Calculated properties

- TiNb5 [C2/m]: r2SCAN meta-GGA softest optical mode frequency at q = 0 (negative if unstable) 107.2 1/cm